Crystal; Space group; Theory; Remark; Result
SbP3O9; C222_1, #20; r2SCAN; has imaginary modes; "most imaginary phonon frequency -31 cm-1; highest phonon frequency 1364 cm-1; highest longitudinal phonon frequency at gamma 1362 cm-1"
Ca6Ge2O; Fm-3m, #225; r2SCAN; has imaginary modes; "most imaginary phonon frequency -71 cm-1; highest phonon frequency 382 cm-1; highest longitudinal phonon frequency at gamma 382 cm-1"
BaSrHfZrO6; F-43m; r2SCAN; has imaginary modes; "most imaginary phonon frequency -131 cm-1; highest phonon frequency 836 cm-1"
GaAlP2S8; P222, #16; r²SCAN+rVV10; has imaginary modes; "most imaginary phonon frequency -15 cm-1; highest phonon frequency 597 cm-1; highest longitudinal phonon frequency at gamma 597 cm-1"
CaZrO3; Cmcm, #63; r2SCAN; has imaginary modes; "most imaginary phonon frequency -107 cm-1; highest phonon frequency 796 cm-1"
SrPtCl6; R-3m, #166; r²SCAN+rVV10; has imaginary modes; "most imaginary phonon frequency -58 cm-1; highest phonon frequency 366 cm-1"
NdP3O9·3H2O; P-6, #174; r2SCAN; has imaginary modes; "most imaginary phonon frequency -48 cm-1; highest phonon frequency 3756 cm-1; highest longitudinal phonon frequency at gamma 3756 cm-1"
PbYIO6; P-31c, #163; r2SCAN; has imaginary modes; "most imaginary phonon frequency -37 cm-1; highest phonon frequency 710 cm-1; highest longitudinal phonon frequency at gamma 710 cm-1"